First-principles data

Formula  Space group  Case  Functional  Result
MgIn2Se4  I-42m  -  LDA  lowest optical phonon at the zone centre (negative if imaginary) 64.52 cm⁻¹
tetragonal Ta2W2Mo  I4mm  +1% [100] uniaxial strain  GGA-PBEsol  lowest optical phonon at the zone centre (negative if imaginary) 95.59 cm⁻¹
orthorhombic WAlO4  Cmmm  biaxial ε_∥ = +1%, (001) plane  GGA-PBEsol  lowest optical phonon at the zone centre (negative if imaginary) 161.8 cm⁻¹
NaBrF2  P63/mmc  at 16 GPa  GGA-PBEsol  lowest optical phonon at the zone centre (negative if imaginary) -104.7 cm⁻¹
trigonal Hf2Zr2O  P-3m1  -  HSE12s  lowest optical phonon at the zone centre (negative if imaginary) 69.68 cm⁻¹
rhombohedral ordered Mg0.5Cd0.5Se  R3m  -  r²SCAN  lowest optical phonon at the zone centre (negative if imaginary) 45.17 cm⁻¹
wolframite-type ScNbO4  P2/c  biaxial ε_∥ = +1%, (001) plane  r²SCAN  lowest optical phonon at the zone centre (negative if imaginary) 137.3 cm⁻¹; mean electronic relative permittivity 4.966; long-wavelength refractive index (mean over directions) 2.228
rhombohedral Cd4HgSeTe4  R3m  -  GGA-PBEsol  lowest optical phonon at the zone centre (negative if imaginary) 18.40 cm⁻¹; mean lattice thermal conductivity at 300 K 2.020 W/(m K); lattice thermal conductivity across the c axis at 300 K 2.281 W/(m K); mean lattice thermal conductivity at 300 K with a single isotope of each element 2.038 W/(m K)
orthorhombic Cu2GaAlO4  Pnnm  -  r²SCAN  lowest optical phonon at the zone centre (negative if imaginary) 62.78 cm⁻¹
tetragonal TaCu  P4/nmm  -  GGA-PBEsol  lowest optical phonon at the zone centre (negative if imaginary) 107.3 cm⁻¹
tetragonal LaY2In3  P4/mmm  -  r²SCAN  lowest optical phonon at the zone centre (negative if imaginary) 66.55 cm⁻¹
tetragonal ordered Cd0.25Zn0.75O  P-4m2  -  GGA-PBEsol  lowest optical phonon at the zone centre (negative if imaginary) 63.23 cm⁻¹